Calculated properties

monoclinic Ba-Sn-In compound Ba2SnIn (Cm) by DFT-LDA (remark: doubtful: it includes the strain energy of another functional's geometry) => formation energy per atom -0.45 eV atom⁻¹
trigonal Li-Ag compound Li7Ag2 (P-31m) by DFT-LDA => wavenumber of the lowest-lying optical phonon at the Brillouin zone centre (negative if imaginary) 88.18 cm⁻¹
monoclinic C8H8Sb2Se2 (C2/c), under 3 GPa pressure by HSE06+D3(BJ) => electronic DOS in a window of about ±0.4 eV centered on the Fermi energy 0.088 states/eV per atom
rhombohedral Sr-In compound SrIn (R-3m), starting from the CuPt-type structure by r²SCAN => density 4.588 g/cm^3, average distance from each atom to its closest neighbor 3.495 angstrom, lattice parameter a 4.026 angstrom, lattice parameter c 15.66 angstrom, min. NN distance for In 3.495 angstrom
monoclinic Na2BiSbO4 (C2) by HSE => CBM effective mass 0.38 m0
rhombohedral Sc-Rh-Co-Hg compound Sc4RhCo2Hg (R-3m), under biaxial strain of +2.4% in the (0001) plane by MACE-MPA-0 (machine-learned potential) => V/N 17.7 Å^3/atom
tetragonal Fe-Co-Ga compound FeCo5Ga2 (I4/mmm), uniaxial strain ε = +1% along [100] by r²SCAN => electronic DOS in a window of about ±0.2 eV centered on the Fermi energy 0.536 states/eV per atom, near-EF spin polarization -41.21 %, maximum local spin moment 3.012 μ_B
rhombohedral francium magnesium phosphide Fr4MgP2 (R-3m) by r²SCAN => hole effective mass (harmonic mean over directions) 1.354 m0, Hill-averaged shear modulus GH 4.95 GPa, VRH Young's modulus 13.10 GPa, C11 20.35 GPa, C12 8.53 GPa
hexagonal In-Sn compound In3Sn (P63/mmc) by MACE-MPA-0 (machine-learned potential) => bulk elastic modulus 32 GPa
Ti2Ru2Co2ZnAl (P-4m2) by SevenNet-0 (machine-learned potential) => formation energy per atom -0.59 eV atom⁻¹
monoclinic Nb-Au-Ni compound NbAu3Ni (C2/c) by r²SCAN => formation energy per atom -0.05 eV atom⁻¹
NiCu6Zn (P4/mmm) by HSE => electronic DOS in a window of about ±0.2 eV centered on the Fermi energy 0.257 states/eV per atom